Computed values

Crystal	Space group	System	Theory	Result
Co3Ni2	C2/m, no. 12	-	DFT (PBEsol)	N(E) within ~0.2 eV of EF 0.983 states/eV per atom; electron spin polarization in an energy window around EF -67.93 %; max. atomic spin moment ms 1.644 μ_B
Fe3Zn	Pm-3m, no. 221	-	DFT (LDA)	N(E) within ~0.2 eV of EF 0.989 states/eV per atom; mean Fermi speed 2.678 10⁵ m/s; electron spin polarization in an energy window around EF 26.34 %; arithmetic mean of the Voigt and Reuss shear moduli 73.15 GPa; VRH-averaged elastic modulus E 196.0 GPa; elastic tensor component C11 239.4 GPa
PtNi2PdGe2Si2	Pm	on the lattice of PtCoNi2Ge2Si2	DFT (PBEsol)	N(E) within ~0.2 eV of EF 0.233 states/eV per atom
IrMn3	P63/mmc, no. 194	-	optB88-vdW	N(E) within ~0.2 eV of EF 1.097 states/eV per atom